1. amorphous Na2Si2O5, reaction Na-O + H2O → Na-OH + H-O of one molecule with one Na-O bond, at one 2.2 Å bond picked for a low transition state and for a low product, with the attacked Na bonded to 3 O, and the leaving O to 1 Si and 2 Na at angles of 87° and 145° to the bond: r2SCAN on r2SCAN+rVV10 geometries (remark: the same calculation in r2SCAN+rVV10 missed its lab check on reaction energies; a learned potential made the glass; other bonds change too; the search is unsure in glasses with a metal; the product is barely a minimum) ΔE_r with respect to the isolated gas molecule and the empty glass host (exothermic if < 0) -0.86 eV
2. loss of one O atom from adsorbed CHCO to the Cu(111) surface, leaving CHC* and O*: RPBE//rev-vdW-DF2 (remark: not checked against measurements) reaction energy with each species adsorbed separately 1.40 eV
3. the reaction CCHCHC(O)CHC* → CHCHC* + CCHCO* on Rh(111): optB88-vdW//rev-vdW-DF2 (remark: not checked against measurements) reaction energy with each species adsorbed separately 0.14 eV
4. surface step Ti(CH₃)Cl₃* + H* ⟶ TiCl₃* + CH₄* on C54-type TiSi₂(111) terminated by Si: r2SCAN+rVV10//rev-vdW-DF2 (remark: this method puts whole depositions too far uphill) reaction energy with each species adsorbed separately -0.42 eV
5. breakdown of Ti(CH₃)Cl₃ already adsorbed on N/Ti-terminated TiN(100) into TiCl₃* and CH₃*: rev-vdW-DF2 (remark: this method puts whole depositions too far uphill) reaction energy with each species adsorbed separately 1.02 eV
6. the reaction H2O2* → OOH* + H* on Ir(111): rev-vdW-DF2 (remark: not checked against measurements) reaction energy with each species adsorbed separately -0.04 eV
7. a-TiO₂ slab with 4.1 surface OH per nm², reaction [C5H7O2]* + Hf(NMe2)4 → NMe2* + [C5H7O2]Hf(NMe2)3* (Hf(NMe2)4 = tetrakis(dimethylamido)hafnium) at a full inhibitor layer of acetylacetone (enol) (bound by Hacac + OH* → C5H7O2* + H2O; 2.0 per nm²), less one molecule per cell,, 1.46 nm² surface unit cell: optB88-vdW//r2SCAN+rVV10 (remark: not checked against measurements; one patch of a glass that a learned potential made) reaction energy before product desorption, relative to the separated reactants -1.52 eV
8. the reaction Ru(C2H4)F4* → RuF4* + C2H4* on Al-terminated RuAl(100): r2SCAN+rVV10//rev-vdW-DF2 (remark: this method puts whole depositions too far uphill) reaction energy with each species adsorbed separately 0.56 eV
9. reaction tmeda* → CH3N(CH3)CH2CHN(CH3)CH3* + H* on Ni-terminated δ-Ni2Si(100) (axes b < a < c), tmeda: tetramethylethylenediamine: RPBE//rev-vdW-DF2 (remark: not checked against measurements) reaction energy with each species adsorbed separately 0.48 eV
10. the reaction Sc(cyclo[C(CH2)CHCHCHCH])(MeCp)2* → Sc(MeCp)2* + cyclo[C(CH2)CHCHCHCH]* on Al/Sc-terminated Al3Sc(111): optB88-vdW//rev-vdW-DF2 (remark: this method puts whole depositions too far uphill; a bond is so stretched that an adsorbate may be little more than its pieces) reaction energy with each species adsorbed separately -0.30 eV
11. breakdown of Al(CH₂CHCH₂)(C₂H₅) already adsorbed on Al/Rh-terminated RhAl(110) into Al(C₂H₅)* and CH₂CHCH₂*: r2SCAN+rVV10//rev-vdW-DF2 (remark: this method puts whole depositions too far uphill; a bond is so stretched that an adsorbate may be little more than its pieces) reaction energy with each species adsorbed separately -0.34 eV
12. methylated amorphous SiO₂ with 2.8 Si-CH₃/nm² and 1.4 OH/nm² (model of SiOCH), reaction O-H* + BuCCH → O-(BuCCH·H)* (BuCCH = 1-hexyne), 1.45 nm² surface unit cell: HSE06-D3(BJ)//r2SCAN+rVV10 (remark: not checked against measurements; one patch of a glass that a learned potential made; the slab may have a lower form) reaction energy before product desorption, relative to the separated reactants -1.93 eV